Computed values

| formula | space group | functional | ratio of bulk modulus to shear modulus | longitudinal elastic wave velocity (v_l) [km s⁻¹] | transverse wave speed c_T [km s⁻¹] | mean sound velocity v_m [km s⁻¹] | Debye temperature [K] | κ_ph,min [W m-1 K-1] |
|---|---|---|---|---|---|---|---|---|
| triclinic C₂₀H₂₀Cl₂CoN₄O₁₀ | P1̄ | r2SCAN+rVV10 | 2.55 | 4.14 | 2.10 | 2.36 | 327 | 1.0 |